When monoclinic Sr₄SiGe₃F₄ (space group Pm) is calculated with DFT-HSE06, the calculated density is 4.475 g/cm³, the mean nearest-neighbor separation is 2.512 Å, the lattice parameter along the a axis is 7.034 Å, the b lattice parameter is 4.062 Å, the lattice parameter c is 9.042 Å and the ∠(a, c) of the conventional cell is 105.0 deg.

When hexagonal NiMoP (space group P-62m) is calculated with DFT-r2SCAN, the calculated density is 8.473 g/cm³, the mean nearest-neighbor separation is 2.296 Å, the lattice parameter along the a axis is 5.808 Å, the lattice parameter c is 3.735 Å and the mean nearest-neighbour (NN) distance of molybdenum for a coordination number of 15 is 2.760 Å. Experiment gives it a density of 8.26 g/cm³ (ordered Fe2P (C22) type, measured density) and a = 5.861, c = 3.704 Å (ordered Fe2P (C22) type, X-ray diffraction).

When tetragonal Cu₈V (space group I4/mmm) is calculated with DFT-r2SCAN (remark: not the ground state), the calculated density is 8.659 g/cm³, the mean nearest-neighbor separation is 2.512 Å, the lattice parameter along the a axis is 7.615 Å, the lattice parameter c is 3.699 Å and the mean nearest-neighbour (NN) distance of copper for a coordination number of 12 is 2.562 Å.

When monoclinic Ga₅InTeSe₂S₃ (space group Cm) is calculated with r2SCAN+D3(BJ), the calculated density is 4.685 g/cm³, the mean nearest-neighbor separation is 2.407 Å, the lattice parameter along the a axis is 16.42 Å, the b lattice parameter is 3.769 Å, the lattice parameter c is 12.12 Å and the ∠(a, c) of the conventional cell is 127.0 deg.

When Hg2Mg4SSe5 (space group Cm) is calculated with DFT-HSE06, the calculated density is 4.796 g/cm³, the mean nearest-neighbor separation is 2.549 Å, the lattice parameter along the a axis is 14.05 Å, the b lattice parameter is 4.244 Å, the lattice parameter c is 11.89 Å and the ∠(a, c) of the conventional cell is 115.3 deg.

When MoCoSi (space group Pnma) is calculated with DFT-r2SCAN, the calculated density is 8.184 g/cm³, the mean nearest-neighbor separation is 2.336 Å, the lattice parameter along the a axis is 6.019 Å, the b lattice parameter is 3.586 Å, the lattice parameter c is 6.881 Å and the mean nearest-neighbour (NN) distance of molybdenum for a coordination number of 11 is 2.680 Å.

We ran DFT-r2SCAN on monoclinic Pb₂Ge₈Se₃STe₆ (space group Cm) and found that its calculated density is 6.146 g/cm³, its mean nearest-neighbor separation is 2.724 Å, its lattice parameter along the a axis is 34.18 Å, its b lattice parameter is 4.148 Å, its lattice parameter c is 7.796 Å and its ∠(a, c) of the conventional cell is 96.98 deg.

When orthorhombic Ga₃Al₃Sr₄ (space group Amm2) is calculated with DFT-r2SCAN, the calculated density is 3.650 g/cm³, the mean nearest-neighbor separation is 2.892 Å, the lattice parameter along the a axis is 4.394 Å, the b lattice parameter is 4.843 Å, the lattice parameter c is 27.39 Å and the mean nearest-neighbour (NN) distance of gallium for a coordination number of 2 is 2.530 Å.

When monoclinic Pd₈TeSe (space group C2) is calculated with DFT-r2SCAN, the calculated density is 10.92 g/cm³, the mean nearest-neighbor separation is 2.575 Å, the lattice parameter along the a axis is 9.794 Å, the b lattice parameter is 4.914 Å, the lattice parameter c is 8.099 Å and the ∠(a, c) of the conventional cell is 124.4 deg.

When orthorhombic AgCdSc₄ (space group Cmmm) is calculated with DFT-r2SCAN, the calculated density is 4.918 g/cm³, the mean nearest-neighbor separation is 3.019 Å, the mean nearest-neighbour (NN) distance of cadmium for a coordination number of 12 is 3.115 Å and the mean nearest-neighbour (NN) distance of silver for a coordination number of 12 is 3.115 Å.

We ran DFT-r2SCAN on Zr4Co3RuSi4 (space group P-1) and found that its calculated density is 6.946 g/cm³, its mean nearest-neighbor separation is 2.451 Å, its lattice parameter along the a axis is 5.186 Å, its b lattice parameter is 6.327 Å, its lattice parameter c is 6.327 Å and its mean nearest-neighbour (NN) distance of cobalt for a coordination number of 6 is 2.430 Å.

When monoclinic W₂S₃Te (space group P2/m) is calculated with r2SCAN+D3(BJ), the calculated density is 8.276 g/cm³, the mean nearest-neighbor separation is 2.453 Å, the lattice parameter along the a axis is 5.602 Å, the b lattice parameter is 3.258 Å, the lattice parameter c is 13.02 Å and the ∠(a, c) of the conventional cell is 92.43 deg.